{"compound": "aqueous cleavage of the Si-Si bond of SiH(NH2)2-SiH3 (a cluster model of silicon-rich nitride) by HF2⁻", "system": "associative pathway, 3 additional explicit waters, etchant concentration 1 mol/L", "method": "PBE0-D3(BJ)/SMD//B3LYP-D4", "remark": "this method missed its lab check", "Gibbs free energy of the fourth transition state (H transfer) relative to the separated reactants at 25 °C [kJ/mol]": 1.5, "G_rel of the product complex (25 °C, reference: infinitely separated reactants) [kJ/mol]": -110.5}
{"compound": "the gas-phase dissociative ionization e⁻ + SiH(NH2)2 → SiH(NH2) + NH2⁺ + 2 e⁻", "method": "ωB97M-V//ωB97X-D3(BJ)", "remark": "not checked against measurements", "0 K thermochemical threshold energy [eV]": 13.77}
{"compound": "amorphous In-Ga-Zn oxide (In:Ga:Zn = 1:3:2)", "system": "O atom (neighbours Zn at 1.86 Å (which has 2 O), Ga at 1.87 Å (5 O), Zn at 1.97 Å (4 O); 1.79 Å from the defect) at an O vacancy holding one H (charge 0; as H on metal; the missing O was bonded to 2 Ga and 1 Zn; nearest metals Zn at 1.4 Å, Ga at 1.9 Å, Ga at 2.3 Å, Zn at 3.1 Å and Zn at 3.7 Å)", "method": "LAK on r2SCAN geometries", "remark": "a learned potential made the glass; this form is never the stable one in HSE06", "s-orbital spin population in the atom's PAW sphere [electrons]": 0.004, "p contribution to the atom's net spin in its projector augmented-wave (PAW) sphere [electrons]": 0.073}
{"compound": "Sr3Au2", "space_group": "R-3", "system": "r2SCAN structure", "method": "HSE06 + Boltzmann transport with a constant relaxation time", "remark": "the same calculation in r2SCAN missed its lab check on Hall coefficients for a constant mean free path; the mean Hall coefficient's sign depends on the scattering that is assumed", "ordinary Hall coefficient for B ∥ a and ωcτ ≪ 1 at 295 K (RH < 0 for electrons) [×10⁻¹⁰ m³/C]": -2.55, "ordinary part of the weak-field Hall coefficient at 295 K for H//c (RH < 0 if electron-like) [×10⁻¹⁰ m³/C]": 1.76, "orientationally averaged weak-field ordinary Hall coefficient at 295 K [×10⁻¹⁰ m³/C]": -1.12}
{"compound": "BeSe", "space_group": "F-43m", "system": "shifted antiphase boundary on (110), after sliding sideways from the ideal structure, repeated every 30 Å", "method": "DFT (r2SCAN)", "remark": "not checked against measurements", "theoretical band-gap shrinkage [eV]": 0.085, "ΔEv relative to the perfect crystal [eV]": 0.078, "conduction band minimum relative to that of the pristine bulk [eV]": -0.007}
{"compound": "the gas-phase dissociative electron attachment e⁻ + CHF=CF → C2HF + F⁻", "system": "parent molecule: 1,2-difluorovinyl radical", "method": "PBE0-D3(BJ)//ωB97X-D3(BJ)", "remark": "not checked against measurements", "0 K thermochemical threshold energy [eV]": -0.65}
{"compound": "the aqueous cleavage of the Si-C bond of Si(OH)3-CH2SiH3 (a cluster model of SiC or SiCO) by water", "system": "2 further explicit waters, in pure water, direct path with no adduct", "method": "B3LYP-D4/C-PCM", "remark": "this method missed its lab check", "Gibbs free energy at 25 °C of the upper point relative to the lower point (points taken from the ωB97M-V barrier) [kJ/mol]": 203.2}
{"compound": "amorphous HfO2 with 6.7 OH groups/nm²", "system": "O atom (bonded to C, and to Hf of the surface) of intact adsorbed benzaldehyde, at a coverage of 0.84/nm²", "method": "r2SCAN on r2SCAN+rVV10 geometries", "remark": "one small patch, and a learned potential made the glass", "ground-state QTAIM charge of O [e]": -1.19, "Bader charge of O with the core hole (hole charge included) [e]": -0.72, "change in adsorbate Bader electron population from the ground state to the core-hole state (overestimates electron transfer)": 0.17}
{"compound": "a-InGaZnO (In:Ga:Zn = 2:1:3)", "system": "In atom (with a share of the trapped electrons; neighbours O at 2.09, 2.14, 2.26 and 2.62 Å; nearest metal Ga at 2.63 Å; 2.09 Å from the defect) at an O vacancy holding one H (charge -1; as H on metal; the missing O was bonded to 2 In, 1 Ga and 1 Zn; nearest metals In at 2.1 Å, Zn at 2.1 Å, Ga at 2.1 Å, In at 2.2 Å and Zn at 3.3 Å)", "method": "r2SCAN ΔSCF", "remark": "not checked against measurements; a learned potential made the glass; metals trap two of the electrons, and in HSE06 such forms are almost never as stable as charge +1; includes a lasting rearrangement of the glass; without the cell's charged background, about 0.2 eV higher per unit of positive charge", "In 3d core-level binding energy shift relative to the In average in the defect-free film [eV]": 0.09}
{"compound": "tungsten trioxide", "space_group": "P21/c", "system": "substitutional phosphorus impurity at the tungsten site (P_{W}), μi = μi(pure element) for every species", "method": "r2SCAN with HSE06 band edges", "remark": "not checked against measurements", "midgap formation energy [eV]": 3.78, "thermodynamically stable charge state at EF = E_VBM + Eg/2 [e]": 2}
{"compound": "AuCu3-type YTl3", "space_group": "Pm-3m", "system": "r2SCAN structure", "method": "LAK + Boltzmann transport with a constant mean free path", "remark": "the same calculation in r2SCAN missed its lab check; the mean Hall coefficient's sign depends on the scattering that is assumed", "295 K ordinary Hall coeff. (low field, − for electrons, + for holes) [×10⁻¹⁰ m³/C]": 0.654}
{"compound": "In-doped wurtzite GaN with In on 8.33% of cation sites", "system": "(0001) thin film under -1% biaxial strain, one quasirandom Ga44In4N48 supercell", "method": "DFT (r2SCAN)", "remark": "not checked against measurements", "squared thickness-mode coupling factor k_t² [%]": 1.2}
{"compound": "diamond-cubic Ge", "space_group": "Fd-3m", "system": "interstitial F, at the measured lattice, charge -1, atom: Ge with 4 Ge at 2.45 to 2.47 Å, 4.8 Å from the defect", "method": "PBEsol ΔSCF on r2SCAN geometries", "remark": "such values missed their lab check; one k-point can split like atoms by about 0.3 eV", "Ge 2p XPS chemical shift relative to the defect-free host [eV]": -0.30}
{"compound": "gas-phase dissociative electron attachment e⁻ + HfCpF2 → HfCpF⁻ + F", "method": "ωB97M-V//ωB97X-D3(BJ)", "remark": "not checked against measurements", "0 K thermochemical threshold energy [eV]": 6.16}
{"compound": "the reaction Al(C2H5)F* → Al(C2H5)* + F* on Al-terminated γ-TiAl(110)", "method": "optB88-vdW//rev-vdW-DF2", "remark": "the same calculation in rev-vdW-DF2 missed its lab check", "activation energy from the adsorbed reactant [eV]": 0.41}
{"compound": "amorphous In-Ga-Zn oxide (In:Ga:Zn = 2:2:1)", "system": "O atom (bonded to 2 Ga and 1 Zn; to 2 Ga and 2 Zn without the defect; 1.62 Å from the defect) at interstitial H (charge -1; as a hydroxyl; nearest metals Zn at 2.3 Å, Zn at 2.4 Å, Ga at 2.7 Å, Zn at 2.7 Å and Ga at 2.7 Å)", "method": "DFT (r2SCAN)", "remark": "not checked against measurements; a learned potential made the glass; the structure isn't a minimum in HSE06; metals trap two of the electrons, and in HSE06 such forms are almost never as stable as charge +1; without the cell's charged background, about 0.2 eV higher per unit of positive charge; with the core hole its sign may differ", "initial-state contribution to the O 1s binding energy shift from the average over O atoms in the defect-free film [eV]": -0.34, "initial-state ΔBE(O 1s) vs. the same atom without the defect [eV]": 0.12}
{"compound": "dissociative ionization of gaseous WOBr into WO + Br⁺ + 2 e⁻ by electron impact", "method": "PBE0-D3(BJ)//ωB97X-D3(BJ)", "remark": "not checked against measurements; a ground state's spin is unsure", "0 K thermochemical threshold energy [eV]": 15.85}
{"compound": "(0001) surface of AlN, hydrogen-terminated away from the reaction site", "system": "reaction H2(g) + C2H5* → H* + C2H6(g) (exchange with a surface group; the molecule's H atom bonds to the surface group's C atom, and the rest of the molecule stays on the surface) at a surface Al atom, θ(H) = 3/4, H adsorbed on a neighbouring Al atom, in-plane cell area 1.00 nm²", "method": "r2SCAN+rVV10", "remark": "not checked against measurements", "adsorption energy before reaction, E(adsorbed) − E(separated) [eV]": -0.39, "E(separated products) − E(separated reactants) [eV]": 0.15, "ΔE_rxn from the separated reactants to the adsorbed products, prior to desorption [eV]": -0.17, "energy of desorption of the gaseous product [eV]": 0.32}
{"compound": "SH⁻ + Zn DEA channel of gaseous Zn(SH)", "method": "r2SCAN-D4//ωB97X-D3(BJ)", "remark": "not checked against measurements", "0 K thermochemical threshold energy [eV]": -0.79}
{"compound": "metal-insulator-metal stack of monoclinic (010) HfO2 with (001) TiN electrodes and an additional oxygen dose of 3.7 × 10¹⁴ atoms/cm²", "system": "O atom (bonded to 1 Si at 1.67 Å and 2 Hf at 2.11 to 2.28 Å; bonded to the added Si; 2.0 Å into the monoclinic HfO2(010) from the electrode's outer plane) at Si on Ti's site (0.4 Å outside the electrode's outer plane) in a stack", "method": "PBEsol ΔSCF on r2SCAN geometries", "remark": "atoms' shifts narrowly missed their lab check; one small model of the interface", "O 1s chemical shift relative to the same atom in the absence of the defect [eV]": 1.01, "initial-state component of the O 1s CLS vs. the same atom in the defect-free cell [eV]": 0.44, "final-state (screening) contribution to the O 1s binding energy shift relative to the same atom in the defect-free structure [eV]": 0.57}
{"compound": "Langmuir–Hinshelwood step Al(CH3)2* + RhF6* → Al(CH3)2F* + RhF5* on Rh(111)", "method": "rev-vdW-DF2", "remark": "this method missed its lab check; the saddle is only one stage's, and another may be higher; a lower minimum lies just before the saddle; DFT didn't follow the whole path; the top lies below the separated reactants or products", "barrier height from the separately adsorbed reactants [eV]": -0.04}
{"compound": "the reaction TaCl5* + SiI3* → TaCl4* + SiClI3* on Si-terminated TaSi2(10-12)", "method": "harmonic transition-state theory on r2SCAN+rVV10//rev-vdW-DF2", "remark": "the same calculation in rev-vdW-DF2 missed its lab check on barriers; further bonds break past the saddle", "log10 of the forward rate constant in site⁻¹ s⁻¹ at 200 °C and unit coverages": 1.4, "log10 of the forward rate constant in site⁻¹ s⁻¹ at 300 °C and unit coverages": 3.3, "log10 of the forward rate constant in site⁻¹ s⁻¹ at 400 °C and unit coverages": 4.7, "log10 of the reverse reaction rate per site in s⁻¹ at unit coverages and 300 °C": 10.7}
{"compound": "hydroxylated β-Ga2O3(010) surface with 5.8 terminal and 5.8 bridging OH groups per nm²", "system": "band of the antisymmetric Ga-O stretch of OH bonded to two Ga (mixed with the skeletal bend at OH bonded to two Ga; Ga-O stretch of OH bonded to Ga; 8 modes per cell), computational cell 1.4 nm² in area", "method": "DFT (PBEsol)", "average length of the stretching bonds [Å]": 1.893}
{"compound": "β-Ga2O3 (C2/m) with Cl on 5.56% of the O sites (3.2×10²¹ cm⁻³)", "system": "periodic array of neutral dopants, site beside 3 Ga (1 of them tetrahedral), at the undoped r2SCAN lattice, no spin-orbit coupling", "method": "HSE06 on r2SCAN geometries", "remark": "not checked against measurements", "number of delocalised electrons contributed per dopant": 1, "theoretical intrinsic band gap of the host material [eV]": 4.151}
{"compound": "the gas-phase ligand exchange ZrCl4 + SiH2I2 → ZrCl3I + SiH2ClI", "method": "transition-state theory with Eckart tunneling on ωB97M-V//ωB97X-D3(BJ)", "remark": "not checked against measurements", "log₁₀ reaction probability per collision (100 °C, high-pressure limit)": -16.6, "log₁₀ reaction probability per collision (200 °C, high-pressure limit)": -14.2, "log₁₀ reaction probability per collision (300 °C, high-pressure limit)": -12.7, "log₁₀ reaction probability per collision (400 °C, high-pressure limit)": -11.5}
{"compound": "the reaction MoCp2Cl2* + Si(CH3)3* → MoCp2Cl* + SiCl(CH3)3* on Mo(110)", "method": "RPBE//rev-vdW-DF2", "remark": "the barrier may be far too high, as the path may not begin at the reactant's lowest pose", "barrier height from the separately adsorbed reactants [eV]": 2.45}
{"compound": "gaseous C2H3", "system": "name: vinyl radical", "method": "ωB97M-V without VV10//ωB97X-D3(BJ)", "remark": "not checked against measurements", "orientationally averaged static electronic polarizability [Å³]": 4.03}
{"compound": "diamond cubic silicon", "system": "arsenic-zinc pair (As_{Si}–Zn_{Si}), charge 0, spin 1/2, about Cs symmetry, nucleus: As with 3 Si at 2.39 Å and 1 Zn at 2.45 Å, part of the defect, 3.93 Å from the atom with the most spin", "method": "hybrid DFT (HSE06)", "quadrupole coupling constant e²qQ/h of ⁷⁵As [MHz]": -106, "ηQ": 0.03, "net spin within the atom's Voronoi cell [electrons]": 0.004, "s-orbital spin population in the atom's PAW sphere [electrons]": -0.001, "l = 1 component of the spin population in the atom's PAW sphere [electrons]": 0.001, "atomic d spin population ρd (PAW sphere) [electrons]": 0.001}
{"compound": "Hf3AlN", "space_group": "Cmcm", "system": "r2SCAN-relaxed structure, a < c < b", "method": "LAK", "specific Sharvin conductance, (111) plane [×10¹⁵ S/m²]": 0.678}
{"compound": "a-InGaZnO4 obtained at a quenching rate of 270 K ps⁻¹", "system": "In atom (bonded to 5 O; to 4 O without the defect; 3.96 Å from the defect) at an O vacancy (charge +2; the missing O was bonded to 1 In and 3 Zn; nearest metals Zn at 1.9 Å, Zn at 2.1 Å, In at 2.6 Å, Zn at 2.9 Å and Ga at 3.3 Å)", "method": "HSE06 on r2SCAN geometries", "remark": "such values missed their lab check, which had only other elements; a learned potential made the glass; includes a lasting rearrangement of the glass", "¹¹⁵In quadrupolar coupling constant C_Q [MHz]": -336}
{"compound": "nickel monosilicide", "space_group": "Pnma", "system": "substitutional aluminum impurity at the nickel site (Al_{Ni})", "method": "r2SCAN + defect scattering theory", "remark": "not checked against measurements", "isotropic average of the dilute-limit defect resistivity per at.% [μΩ cm per at.%]": 16.9, "Δρ0,a/c in the dilute limit [μΩ cm per at.%]": 12.1, "b-axis residual resistivity per atomic percent in the dilute limit [μΩ cm per at.%]": 16.0, "dilute-limit defect resistivity per at.% for current along c [μΩ cm per at.%]": 22.5}
{"compound": "amorphous Al2O3 with 7.2 OH groups/nm²", "system": "surface Al atom (bonded to 5 O, and to N of the adsorbate; 1.9 Å below the adsorbate-free surface's top heavy atom) beside intact adsorbed tBuNH2, at a coverage of 0.90/nm²", "method": "r2SCAN ΔSCF on r2SCAN+rVV10 geometries", "remark": "one small patch, and a learned potential made the glass; the surface is metastable, as it has a lower form; its calibration, in a metal, may not carry over", "BE(Al 2p3/2) relative to E_vac of the surface prior to adsorption (single-line experimental calibration) [eV]": 79.83}